Ti4N4SO (#8) by DFT (PBEsol) (remark: doubtful: it includes the strain energy of another functional's geometry) => energy of mixing from Ti2N2O and Ti2N2S in the Cmc21 structure 2.897 meV/atom